Simulation summary

Compound  Symmetry  Case  Functional  Result
Fe4CoNi3  Cmmm  Pt_Ni (site 3 of 3), 16.7% Pt doping  LDA  density of states within about 0.4 eV of the Fermi level 1.266 states/eV per atom; spin polarisation near the Fermi level 1.33 %; net spin moment of the cell 24.81 μB; largest spin moment on one atom 2.369 μB
ordered Ta0.5Nb0.5WO4  Cmm2  -  r2SCAN  density of states within about 0.4 eV of the Fermi level 0.338 states/eV per atom